{"compound": "InKS", "space_group": "Cmcm", "method": "GGA-PBEsol", "G_Hill [GPa]": 14.50, "Hill Young's modulus E_H [GPa]": 37.57, "Poisson's ratio from the Hill-averaged bulk and shear moduli": 0.296, "longitudinal wave speed c_L in a polycrystal [km/s]": 3.692, "aggregate shear-wave velocity V_S [km/s]": 1.988, "elastic Debye temperature θ_D [K]": 217.4}
{"compound": "FeCoNi2B4", "space_group": "Pm", "method": "MACE-MPA-0 (machine-learned potential)", "G_Hill [GPa]": 111.9, "Hill Young's modulus E_H [GPa]": 293.5, "Poisson's ratio from the Hill-averaged bulk and shear moduli": 0.311, "longitudinal wave speed c_L in a polycrystal [km/s]": 7.491, "aggregate shear-wave velocity V_S [km/s]": 3.923, "elastic Debye temperature θ_D [K]": 657.0}